Calculated properties

Mn2ZrGeO6 [R3] by MACE-MPA-0 (machine-learned potential) → volume per atom 11.8 Å³ per atom